Formula & Space group & Theory & Remark & Result \\
\hline
Zn5Se2Te3 & R3m, #160 & Stillinger-Weber (force field) & - & cell volume per atom 26 Å^3/atom \\
CoNi3Fe2 & P2/m & HISS & doubtful: it relaxed to a cell whose proportions differ from the given one's by over 8% & net spin moment 1.9 μB per atom \\
Sc6NiPd2Zn3 & Cmmm, #65 & DFT-PBEsol & - & cell volume per atom 17 Å^3/atom \\
CsNaO2Cl & Cm, #8 & DFT-r2SCAN & - & average distance from the Na site to its 7 nearest neighbors 2.694 Å \\